Calculated properties

HSE06 hybrid DFT predicts that Cl4Cs2I2Re (I4/mmm, tetragonal) has a calculated smallest direct gap of 2.90 eV. r2SCAN+U gives TlSrMoF6 (P-31c) a calculated smallest direct gap of 4.06 eV and a calculated band-gap energy (incl. SOC) of 3.67 eV. HSE06 hybrid DFT gives Cl8Li2MnNp (P2/m, monoclinic) a calculated smallest direct gap of 2.61 eV. HSE06 hybrid DFT gives Mo2O12P3 (P1, triclinic) a calculated smallest direct gap of 1.16 eV.